cubic Ca6SnO8 (space group Fm-3m)
functional: HSE06
computed min. direct gap: 4.94 eV
calculated density: 3.74 g/cc
energy relative to competing phases: 3 meV per atom

K2Hg3C22 (space group Cmmm)
functional: r2SCAN
magnetic moment per atom: 0.00 μB per atom

tetragonal BaO2
functional: HSE06
heat of formation: -1.91 eV per atom
experiment: formation enthalpy = -629.7 kJ/mol (298 K)

tetragonal Ta2WAu (space group P4/nmm)
functional: r2SCAN
heat of formation: -0.13 eV per atom

rhombohedral YSc12Zr6Pt45 (space group R3m)
functional: r2SCAN
calculated density: 15.78 g/cc
energy relative to competing phases: 50 meV per atom
cohesive energy: 6.46 eV per atom
total DOS at the Fermi energy: 0.19 per eV per atom

monoclinic ordered Co3Ir2ZnGa3.5Al0.5 (space group C2/m)
functional: PBEsol
shear elastic modulus: 98 GPa
E-modulus: 256 GPa

trigonal Ti9S28 (space group P321)
functional: r2SCAN+rVV10
calculated density: 2.84 g/cc
energy relative to competing phases: 247 meV per atom
cohesive energy: 4.41 eV per atom
total DOS at the Fermi energy: 0.38 per eV per atom

tetragonal Mg2AsCl (space group I-42d)
functional: HSE06+D3
magnetic moment per atom: 0.00 μB per atom

tetragonal CuAlSi2P4 (space group I-4)
functional: HSE06+D3
heat of formation: -0.38 eV per atom

Lu6MgPt7 (space group R-3), (10-11) surface
functional: r2SCAN
work function Φ: 3.54 eV

hexagonal Hf3V2Si3 (10-10) (space group P6_3/mcm)
functional: r2SCAN
surface energy per unit area: 2.14 J/m²

Na6O(SO4)2 (space group Fm-3m)
functional: r2SCAN+rVV10
shear elastic modulus: 25 GPa
E-modulus: 64 GPa

TiGeSi (space group Cmcm), (010) surface
functional: r2SCAN
molecular H2O adsorption energy (DFT, r2SCAN): -0.29 eV

cubic Zr32C31 (100) (space group Pm-3m)
functional: r2SCAN
molecular H2 adsorption energy (DFT, r2SCAN): -0.16 eV

tetragonal Sn4SbTe3 (space group I4/mmm)
functional: r2SCAN+rVV10
heat of formation: -0.19 eV per atom

triclinic Ag15Cu8Cd(PO4)8 (space group P1)
functional: r2SCAN
magnetic moment per atom: 0.00 μB per atom

monoclinic Na2Sr3(O2)4 (space group C2/c)
functional: DD-r2SCANH with spin-orbit coupling
computed electronic band gap: 6.67 eV

ScWN3 (space group C2/c), ion: Cu, by: interstitial, directions: 1
functional: a learned potential (on structures that it relaxed and DFT didn't)
Em (Cu_i, lowest-barrier path, MLIP): 0.74 eV

monoclinic ordered Mg0.75Cd0.25In2S4 (space group P2/m)
functional: r2SCAN+rVV10
shear elastic modulus: 28 GPa
E-modulus: 74 GPa

orthorhombic W10Ge10Si9 (space group Amm2)
functional: r2SCAN
shear elastic modulus: 144 GPa
E-modulus: 349 GPa

triclinic MgSiTe3 (space group P-1)
functional: PBEsol
calculated density: 5.17 g/cc
energy relative to competing phases: 71 meV per atom
total DOS at the Fermi energy: 0.71 per eV per atom

trigonal Hf4Zr2Sn3N4 (space group P3m1)
functional: r2SCAN
shear elastic modulus: 102 GPa
E-modulus: 253 GPa

Lu7MgW4O24 (space group P1)
functional: r2SCAN+U
shear elastic modulus: 79 GPa
E-modulus: 204 GPa

Mg2ZnO3 (space group Immm)
functional: HSE06
computed min. direct gap: 5.38 eV
calculated density: 4.75 g/cc
energy relative to competing phases: 40 meV per atom